Task: estimate the vdW-DF3-opt2 result for AsS2 (P63/mmc).
Answer: mean atomic volume 19 Å3/atom

Q: What does LDA give for UPd2Si2 (I4/mmm)?
A: The calculated band gap is 0.0 eV.
Measurements on UPd2Si2 (I4/mmm) find a band gap of 0 eV (ThCr2Si2 type, a metal, no gap).

Task: estimate the PBEsol+DMFT result for Zr2NiSi2 (Immm).
Answer: largest persistent d-electron local moment in the paramagnet 0.061 μB, largest instantaneous d-shell moment m_inst 1.014 μB and quasi-particle mass in units of the bare band mass 1.084

Task: estimate the rev-vdW-DF2 result for TeAs2 (P-3m1) (+1.5% uniaxial strain along [1-100], other dimensions held).
Answer: ΔE vs. the undeformed cell 1.735 meV atom⁻¹ and σ_uniaxial (tensile > 0) 1.558 GPa

Task: estimate the PBEsol result for HgBe4SSe4 (R3m).
Answer: ΔEf -0.6 eV/atom

Task: estimate the vdW-DF3-opt1 result for Bi2Se (P-3m1) ([11-20], [1-100] shear strain component = +2.25%) (remark: doubtful: the k-mesh, or the interpolation on it, may be too coarse).
Answer: ΔE vs. the undeformed cell 1.256 meV atom⁻¹ and shearing stress (τ) 0.499 GPa

Q: What does AM05 give for Zn3Al2Se6 (R3) (remark: doubtful: it includes the strain energy of another functional's geometry)?
A: The ΔEf is -0.7 eV/atom.

Task: estimate the r2SCAN result for HfMnRhGe (F-43m).
Answer: calculated band gap 0.3 eV

Task: estimate the PBEsol result for Nb3Ru2Mo2 (R-3m).
Answer: C33 367.2 GPa, C44 103.7 GPa, Poisson's ratio from the Hill-averaged bulk and shear moduli 0.323, speed of sound (longitudinal, polycrystalline) 6.094 km s⁻¹, shear sound speed (polycrystalline) 3.114 km s⁻¹ and elastic Debye temperature θD 415.7 K

Q: What does PBEsol give for rocksalt cadmium monoxide (-1% equibiaxial strain in (001))?
A: The calculated band gap is 0.0 eV.
Experiment gives unstrained CdO (rocksalt, Fm-3m) a band gap of 0.84 eV (300 K, indirect).

Q: What does WC give for silicon diphosphate (SiP2O7) (P63/m) ((0001)-plane biaxial strain: +2%, cell clamped out of plane)?
A: The calculated smallest direct gap is 5.770 eV.

Task: estimate the SevenNet-0 (machine-learned potential) result for NbPtAg3Pd (C2/m).
Answer: mean atomic volume 17 Å3/atom

Task: estimate the PBEsol result for ordered Sn0.75Ge0.25 (I-42d) (cell parameters taken from Sn3Pb).
Answer: DOS near EF (about ±0.2 eV) 0.552 states/eV per atom

Q: What does SevenNet-0 (machine-learned potential) give for Ca5Pt4 (C2/m)?
A: The ΔEf is -0.9 eV/atom.

Task: estimate the PBEsol result for AuYO2 (R-3m) (remark: doubtful).
Answer: electron effective mass 0.38 m_0

Q: What does PBEsol+U+SOC give for CsTmO2 (R-3m) (cell parameters taken from RbTmO2)?
A: The maximum local spin moment is 1.783 μB and the magnitude of the largest atomic orbital magnetic moment is 3.116 μB.

Task: estimate the HSE03 result for In2Al2PAs3 (Cmm2) (-1.5% equibiaxial strain in (001)).
Answer: calculated band gap 1.6 eV

Task: estimate the r2SCAN result for FePd2 (Pnma).
Answer: total magnetic moment per atom 1.3 μB/atom

Q: What does r2SCAN give for In4Sb (P-3m1)?
A: The DOS near EF (about ±0.2 eV) is 0.489 states/eV per atom.

Q: What does LDA give for Co6Al5Ga3 (Pm) (Pm order with 75% unlike pairs)?
A: The DOS near EF (about ±0.4 eV) is 0.709 states/eV per atom.

Q: What does PBEsol give for Pb4Sn3S6Se (Cm) (P = 4 GPa)?
A: The mean atomic volume is 24 Å3/atom.

Q: What does BEEF-vdW give for Ta3C4 (Immm) (remark: doubtful: the cell's symmetry or starting geometry may have kept it from a lower structure)?
A: The mean atomic volume is 11 Å3/atom.

Q: What does PBEsol+DMFT give for Co3PtAl4 (Pmmm)?
A: The largest persistent d-electron local moment in the paramagnet is 0.229 μB, the largest instantaneous d-shell moment m_inst is 1.343 μB and the quasi-particle mass in units of the bare band mass is 1.454.

Task: estimate the PBEsol result for Fe3Co4 (I4/mmm).
Answer: total magnetic moment per atom 2.1 μB/atom

Q: What does r2SCAN give for PtAuAg10 (Cm) (ε_[010] = +1.6%, uniaxial)?
A: The DOS near EF (about ±0.4 eV) is 0.277 states/eV per atom, the ΔE vs. the undeformed cell is 1.864 meV atom⁻¹ and the σ_uniaxial (tensile > 0) is 2.155 GPa.

Q: What does PBEsol give for NaScBi2O6 (R3)?
A: The G_Hill is 46.63 GPa, the modulus of elasticity (Hill average) is 121.6 GPa, the C11 is 189.0 GPa, the C12 is 93.59 GPa and the C13 is 66.63 GPa.

Task: estimate the EAM (force field) result for Ta4Au (Fmmm) (-0.8% equibiaxial strain in (001)) (remark: doubtful: it relaxed to a cell whose proportions differ from the given one's by over 8%).
Answer: ΔE vs. the undeformed cell 1.949 meV atom⁻¹ and mean in-plane stress σ∥ (positive = tensile) -2.175 GPa

Q: What does MS0 give for Pb7STe6 (R-3m) (P = 8 GPa)?
A: The calculated smallest direct gap is 0.345 eV.

Task: estimate the PET-OMAD-S (machine-learned potential) result for zinc germanium dinitride (ZnGeN2) (R3m).
Answer: ΔEf -0.2 eV/atom

Q: What does r2SCAN give for Cd3Be2Se4Te (R3m) (+3% uniaxial strain along [0001])?
A: The calculated smallest direct gap is 0.195 eV.

Q: What does PET-OMat-S (machine-learned potential) give for Ni5Au3In4 (P3m1)?
A: The lowest zone-centre optic mode frequency (negative when imaginary) is 20.82 cm⁻¹.

Q: What does HSE06+D3 give for PNO2F6 (C2/m) (at 1 GPa)?
A: The lattice parameter along the a axis is 8.574 Å, the unit cell dimension b is 5.611 Å, the c lattice constant is 4.840 Å, the volumetric mass density is 2.724 g cm⁻³, the mean nearest-neighbor separation is 1.464 Å and the d_min(O–first shell) is 1.122 Å.